r2SCAN+rVV10 gives a tetragonal KNbO₃(001) thin film (space group P4mm) with silver (001) top and bottom electrodes shorted together (16 cation planes thick, ending in NbO2 below and KO above, fcc Ag strained to fit the film, abrupt single-domain model, polarized toward the top interface) (remark: not checked against measurements; sensitive to the k-mesh; carriers spilled into the film in r2SCAN+rVV10, so barriers and fields reflect a pinned band edge, not the interface) an out-of-plane electric field in the film (negative if it opposes the polarization) of 4.1 MV/cm.

r2SCAN+rVV10 gives the band of the rock of NH2 bonded to Si (the 2nd highest in wavenumber of 3 such; one mode per cell) at the reacting site after the step N-H* + Hf(NEtMe)4 → N-Hf(NEtMe)3* + HNEtMe on (0001) surface of β-Si₃N₄ bearing 6.0 NH₂ and 6.0 NH per square nanometer (slab model with a cell area of 1.5 nm²) (remark: not checked against measurements; the product may have lower forms; less sure, as it couples to atoms that were held) an infrared intensity (per cell, field normal to the surface) of 0.8 km/mol.

ωB97M-V/C-PCM//B3LYP-D4 gives H₃PO₄-mediated Ga–P bond scission in the GaP model cluster GaCl₂(H₂O)-PH₂ in water (+3 explicit H₂O, c(etchant) = 1 mol/L, metal first coordinates the entering group, alternative to the most favorable path found) (remark: this method missed its lab check; the metal has fewer neighbors than in many solids, so may react far more easily than its film; the metal may hold too few waters; ωB97M-V's barriers on metals are below measured ones) a Gibbs energy barrier at 25 °C (largest rise from the reactants or any minimum reached first) of 52.6 kJ/mol.

LDA predicts that SrTiO₃ in its perovskite form (monoclinic Cc film, (110) orientation, biaxial strain of +1%) (remark: not checked against measurements) has a strain energy relative to the stress-free cell of 11.6 meV per formula unit and a mean in-plane stress (positive if tensile) of 3.2 GPa.

rev-vdW-DF2 gives an adlayer of Cp on Si-terminated PtSi(011) (axes b < a < c) (periodic surface cell of 1.58 square nanometres) a work function (0.6 per nm²) of 4.67 eV, a mean Bader charge per adsorbate (0.6 per nm²) of -1.09 e, a work function (1.3 per nm²) of 4.39 eV, a mean Bader charge per adsorbate (1.3 per nm²) of -1.14 e, a work function (1.9 per nm²) of 4.17 eV and a mean Bader charge per adsorbate (1.9 per nm²) of -1.17 e.

RPA@r2SCAN on r2SCAN+rVV10 geometries gives o-HfO₂ (Pca2₁, polar) ((001)-oriented film under -3% epitaxial (biaxial) strain, coherent polarization switching through the tetragonal phase) (remark: not checked against measurements) a switching barrier of 85.5 meV per formula unit.

PBE0-D3(BJ)//ωB97X-D3(BJ) predicts that the gas-phase dipolar dissociation HfCl₃(NiPr₂) + e⁻ → HfCl₃⁻ + NiPr₂⁺ (rearranged) + e⁻ (remark: not checked against measurements) has a thermochemical threshold energy at 0 K of 8.17 eV.

dielectric-dependent range-separated hybrid r2SCAN gives Janus 2H WSSe monolayer (no substrate) with substitutional Se_W a most stable charge with Fermi level in mid gap of 0.00 e, a highest stable charge of 1 e and a lowest stable charge of -1 e.

B2GP-PLYP-D3(BJ)//ωB97X-D3(BJ) predicts that the gas-phase dissociative ionization e⁻ + Ru(C2Me2)(CO)3 → Ru(CO)3⁺ + MeC≡CMe + 2 e⁻ (C2Me2: 2-butyne) (remark: not checked against measurements) has a thermochemical threshold energy at 0 K of 9.81 eV.

PBEsol gives Ti_2/CH₃–Si(111) (one CH₃ on each top-layer Si atom) (lowest-energy structure found, unreacted with the surface) (remark: the same calculation in r2SCAN+rVV10 missed its lab check; an atom lies within the surface; may include a change of the surface itself; rests on an intact structure that is metastable against reacting with the surface; the flat form isn't level) a binding energy per atom against isolated adatoms (positive if bound) of -0.36 eV and an energy to detach one atom as an isolated adatom of -0.72 eV.

rev-vdW-DF2 gives adsorbed cyclo[C(C(CH₂)₂)CH(O)CHC(CH₂)CHCH] on the Ru(0001) surface a net Bader charge on the adsorbate of -1.17 e, a work function change on adsorption (one adsorbate per 1.59 nm²) of -0.67 eV and a highest harmonic wavenumber of the adsorbate of 3092 cm-1.

HSE06 on r2SCAN geometries gives an O atom (bonded to 3 In and 1 Ga; 2.55 Å from the defect) at an O vacancy holding two H (charge +2; as one H on metal and a hydroxyl; the missing O was bonded to 2 In, 1 Ga and 1 Zn; nearest metals Ga at 1.9 Å, Zn at 2.4 Å, In at 2.7 Å, In at 3.0 Å and In at 3.7 Å) in amorphous multicomponent oxide with In, Ga and Zn cations in a mole ratio of 3:2:1 (remark: such values missed their lab check; a learned potential made the glass) a quadrupole coupling C_Q of ¹⁷O of 2.41 MHz.

a collision-limit estimate on r2SCAN-D4//PBE0-D3(BJ) predicts that the gas-phase reaction In(acnac)3 → In(acnac)2 + acnac (acnac: 4-methylamino-3-penten-2-onato) (remark: not checked against measurements) has a log10 of an upper bound on the high-pressure rate constant in s⁻¹ (200 °C) of -15.8, a log10 of an upper bound on the high-pressure rate constant in s⁻¹ (300 °C) of -9.2 and a log10 of an upper bound on the high-pressure rate constant in s⁻¹ (400 °C) of -4.7.

r2SCAN ΔSCF on r2SCAN+rVV10 geometries predicts that an N atom (in C8H25N4Zr; bonded to H, 2 C and Zr; donating an H bond to O) of reacted Zr(NMe2)4 (turned into C8H25N4Zr (with H from the slab, on O)) on silanol-terminated α-quartz SiO₂(0001) slab (geminal SiOH: 9.7 nm⁻²) (adsorbed at a surface density of 0.70 × 10¹⁴ per cm²) (remark: not checked against measurements; other products may be lower) has a core-level N 1s binding-energy shift (relative to N bonded to 2 C and Zr in gaseous Zr(NMe2)4) of 2.35 eV, an initial-state part of the N 1s shift (relative to N bonded to 2 C and Zr in gaseous Zr(NMe2)4) of 2.35 eV and a final-state (screening) part of the N 1s shift (relative to N bonded to 2 C and Zr in gaseous Zr(NMe2)4) of 0.00 eV.

rev-vdW-DF2 gives the reaction star-C4* → CCC* + C* on Al/Ir-terminated IrAl(110) (star-C4: three bare carbon atoms around a fourth) (remark: this method missed its lab check) an activation barrier from the adsorbed reactant of 0.74 eV.

r2SCAN-D4/SMD//B3LYP-D4 gives HF-mediated Si–N bond scission in the SiCN model cluster Si(OH)₃-NHSi(CH₃)₃ in water (1 M etchant, 3 more waters treated explicitly, associative channel) (remark: this method missed its lab check; the change with temperature is unreliable; ωB97M-V's Si-N barriers are far below those from measured etch rates) a log10 of the Eyring rate per bond in s⁻¹ (80 °C, 1 mol/L of etchant) of 8.6.

a mean-field microkinetic model on rev-vdW-DF2 (worse than guessing on published processes) gives thermal ALD of Ir on Ir(111) from Ir(C2H4)2(acac), then HCOOH (doses: 10 Pa for 2 s then 100 Pa for 10 s, with 5 s purges, acac: acetylacetonate) (remark: this model missed its lab check; the model has no sink for the precursor's carbon, so any that stays limits growth; no sign that the precursor is stable; the precursor may go on decomposing, so the real window may end far lower; the film may be impure) a highest temperature of the ALD window (scanned from 50 to 400 °C) of 400 °C.

B3LYP-D4/C-PCM predicts that HF₂⁻-induced Si–C bond scission in Si(OH)F₂–CH₃ (low-k OSG cluster model) in aqueous solution (1 M etchant, 3 more waters treated explicitly, associative channel) (remark: this method missed its lab check; B3LYP-D4 and ωB97M-V disagree, so the saddle may be misplaced) has a Gibbs energy rise at 25 °C (between the two points that set ωB97M-V's barrier) of 156.0 kJ/mol.

B3LYP-D4/C-PCM with no outer waters gives [HfF₂(OH)₃(H₂O)]- in aqueous media (singlet state, octahedral geometry) a O-H bond length of the most positive H of 0.971 Å, a zero-point energy of 164.2 kJ/mol and a coordination number of Hf of 6.

PBEsol gives polar orthorhombic (Pca21) ZrO2 with Y on 6.25% of the cation sites, Ti on 3.12% of the cation sites and compensating vacancies on 1.56% of the O sites (stress-free, one quasi-random Zr29Y2TiO63 cell) (remark: not checked against measurements) a computed band gap (counting any defect levels) of 2.75 eV.

LC-ωPBE-D3(BJ)/SMD//B3LYP-D4 predicts that the aqueous cleavage of the Si-N bond of Si(NH2)(OH)2-N(SiH3)2 (a cluster model of silicon nitride) by acid hydrolysis with H3O⁺ (3 further explicit waters, etchant at 1 mol/L, associative path) (remark: this method missed its lab check; the change with temperature is unreliable; ωB97M-V's Si-N barriers are far below those from measured etch rates) has a log10 of the Eyring rate per bond in s⁻¹ (80 °C, 1 mol/L of etchant) of 7.0 and a log10 of the Eyring rate per bond in s⁻¹ (160 °C, 1 mol/L of etchant) of 5.8.

LAK gives a Mo(110)/a-Al₂O₃/Mo(110) stack with 6.2 × 10¹⁴ cm⁻² of additional O (at interface 2) (remark: one small model of the interface; the same calculation in HSE06 failed its lab check) an electron barrier from the Fermi level to the oxide's CBM of 1.44 eV.

ωB97M-V//ωB97X-D3(BJ) predicts that the gas-phase dissociation SnClI⁻ → SnCl⁻ + I (remark: not checked against measurements) has a dissociation energy at 0 K of 3.07 eV.

ωB97M-V//ωB97X-D3(BJ) gives the gas-phase dissociation Sn(OMe)2⁻ → Sn(OMe)⁻ + OCH3 (remark: not checked against measurements) a dissociation energy at 0 K of 3.26 eV.